GdInSe2 [R-3m] by GGA-PBEsol => net spin moment 1.75 μ_B/atom
C16H28CuN2O2 [C2/c], (100) in-plane biaxial strain of -1.5% by vdW-DF-cx => net spin moment 0.02 μ_B/atom